DFT results

With r2SCAN ΔSCF on r2SCAN+rVV10 geometries, we obtain for a surface Ru atom (bonded to H, O and 9 Ru, and to Si of the adsorbate; 1.0 Å below the adsorbate-free surface's top heavy atom) beside intact adsorbed SiH2(NEt2)2 on Ru(0001) surface with a 1/4 ML p(2×2) oxygen adlayer in hcp hollow sites (areal coverage of 0.57 per square nanometer) (remark: its lab check passed, but had no case like this; partly dissociated, with a bond stretched by over 18%; at best metastable, as a reacted form is lower; a bond of the surface opens) a Ru 3d5/2 core-level binding energy relative to EF (calibrated against one experimental peak) of 280.18 eV, a Ru 3d5/2 relative binding energy (substrate line set to zero) of 0.18 eV, an initial-state contribution to the Ru 3d5/2 core-level shift relative to the substrate peak of 0.11 eV and a final-state relaxation term in BE(Ru 3d5/2) − BE(substrate Ru 3d5/2) of 0.07 eV.